First-principles data

HSE06-D3(BJ)//r²SCAN+rVV10 gives the etch step *OH + *OH → *O + H2O(g) (H2O forming from OH and a neighbouring OH; once the site has reacted with 2 HCl) on bare α-Al2O3(1-102) (1.22 nm² cell) (remark: not checked against measurements; a better way to the gas may need less; the initial surface may have a lower form) an effective activation energy E_a,eff (largest rise from any state to any subsequent state, desorption included) of 3.93 eV.
HSE06-D3(BJ)//r²SCAN+rVV10 with a ωB97M-V cluster correction predicts that the etch step (*Si)GeH(OH)2 + H(g) → *Si• + GeH2(OH)2(g) (H• breaking the last Ge-Si back bond, from the Ge side) on H-covered Si(111) with one adatom bound to each topmost Si (1.15 nm² cell) (remark: r2SCAN+rVV10 missed its lab check on barriers; for an etchant aimed at that atom, though a free one may go elsewhere; no saddle was found; semilocal DFT tends to lower or remove radicals' barriers) has an effective activation energy E_a,eff (largest rise from any state to any subsequent state, desorption included) of 0.26 eV.
RPBE//r²SCAN+rVV10 predicts that the ligand transfer F* + CH3COOH → CH3COO* + HF, which hands CH3COO to a top Zr atom (originally bonded to 6 F) on β-phase ZrF4(100) (1.54 nm² cell) (remark: r2SCAN+rVV10 missed its lab check on barriers; a lower path may exist; the product has a lower form) has an E_a,overall (largest rise from any state to a later one, incl. desorption) of 1.76 eV.
r²SCAN+rVV10 on rescaled rev-vdW-DF2 geometries gives H in-diffusion at the Si-terminated (011) surface of MnP-type RhSi (axes b < a < c, the most weakly bound atom of an adsorbed layer of 10.1 H atoms/nm² (8 per cell), with the others left on the surface, from its most stable site on the surface to that up to 2.15 Å deep) (remark: not checked against measurements) an overall barrier height excluding zero-point energy of 1.10 eV.